1. PuGe3 (space group P4/mmm, No. 123): r2SCAN-L net magnetic moment 0.00 μB per atom
2. CuFeBr2I2 (space group P1, No. 1), +2% biaxial strain parallel to (001): r²SCAN net magnetic moment 0.00 μB per atom
3. NpB2C (space group R-3m, No. 166): GGA-PBEsol net magnetic moment 0.77 μB per atom
4. MnGa2SbO8 (space group Cmmm), at 20 GPa: GGA-PBEsol net magnetic moment 0.17 μB per atom